Simulation summary

| compound | space group | system | method | formation enthalpy [eV] |
|---|---|---|---|---|
| BaPtSi3 | I4mm | neutral Pt vacancy, 25-atom cell, from the pure elements | r²SCAN | 3.4 |